## C (Fd-3m), As on C's site, charge +1
HSE06 results
remark: from a small supercell, whose images affect the defect strongly
d(As–C) for the 4 closest C atoms: 1.76 Å
harmonic arsenic–carbon stretch constant for the 4 closest carbon atoms: 31.9 eV/Å²